* layered hexagonal AlN co-doped with 16.7 cat% In and 16.7 cat% La, held flat, fully relaxed, single Al₃₂In₈La₈N₄₈ SQS: HSE06 on r2SCAN+rVV10 geometries (remark: not checked against measurements) valence-band-edge shift from the wurtzite phase, referenced to the anions 0.26 eV, CBM offset from the wurtzite phase with alignment at the anions -0.10 eV
* rock salt-type GaN:Cr (25% of cations), fully relaxed, single Ga₃₆Cr₁₂N₄₈ SQS: HSE06 on r2SCAN+rVV10 geometries (remark: not checked against measurements; an electronic state is unsure) valence-band-edge shift from the wurtzite phase, referenced to the anions -1.63 eV, CBM offset from the wurtzite phase with alignment at the anions -0.22 eV
* cubic rocksalt (B1) AlN with zinc and germanium substituting 16.7% and 16.7% of the cations, respectively, fully relaxed, single Al₃₂Zn₈Ge₈N₄₈ SQS: HSE06 on r2SCAN+rVV10 geometries (remark: not checked against measurements) valence-band-edge shift from the wurtzite phase, referenced to the anions 0.05 eV, CBM offset from the wurtzite phase with alignment at the anions -0.09 eV
* Si-substituted ZnO in the rocksalt structure (cation-site occupancy: 4.17% Si, 4.17% compensating vacancies), fully relaxed, single Zn₄₄Si₂O₄₈ SQS: HSE06 on r2SCAN+rVV10 geometries (remark: not checked against measurements) valence-band-edge shift from the wurtzite phase, referenced to the anions -0.25 eV, CBM offset from the wurtzite phase with alignment at the anions 0.28 eV